With r²SCAN+rVV10//rev-vdW-DF2, we obtain for the reaction CNC(CH2)NC* → CH2CNC* + CN* on Ru(0001) precovered with 3.9 CN per nm² (1.02 nm² cell) (remark: the same calculation in rev-vdW-DF2 missed its lab check on clean surfaces' barriers) a change in transition-state energy from the clean surface, with both energies relative to the gas of 0.74 eV.

With optB88-vdW//rev-vdW-DF2, we obtain for the surface reaction H$_{2}$(ad) → 2 H(ad) on Mo(110) with coadsorbed cyclopentadienyl at 2.3 nm⁻² (1.75 nm² cell) (remark: the same calculation in rev-vdW-DF2 missed its lab check on clean surfaces' barriers; the clean surface's value is doubtful; the clean surface's cell may differ in width) a change in transition-state energy from the clean surface, with both energies relative to the gas of -0.13 eV.